- zinc-blende SiGe (F-43m), Sb substituting for Si, 1 in 16: PBE substitution energy 0.89 eV
- Pd2InAs (100) (Pmn2_1), 7.1 Å thick: LDA calculated band gap 0.00 eV
- TiNbW2Al12 (Fmmm), Ga incorporated on the Al sublattice (next to 8 Al, 1 Nb, 1 Ti and 2 W), 1/24 substitution: LDA density of states within about 0.4 eV of the Fermi level 0.327 states/eV per atom
- In5GaSe6 (Cm): r2SCAN+D3(BJ) hole mass (harmonic mean over directions) 0.237 m_e
- Sn2GeSiO8 (I-4), neutral Si-on-Sn antisite (8-fold site), calculated in a cell of 24 atoms: HSE06@PBE calculated widest gap near the Fermi level 2.982 eV, calculated gap between filled and empty levels 2.982 eV
- WMoO6 (Amm2), sheet, 2 layers: rev-vdW-DF2 mean distance to the nearest neighbour 1.810 Å, height between the outermost atoms 13.64 Å, mean spacing of the layers 7.255 Å
- Li3AlGa2O6 (C2/m): PBE electron effective mass 0.46 electron masses
- GeSiN2O (001) (P2_1), 19.2 Å thick: r2SCAN+D3(BJ)-ATM electron affinity 3.42 eV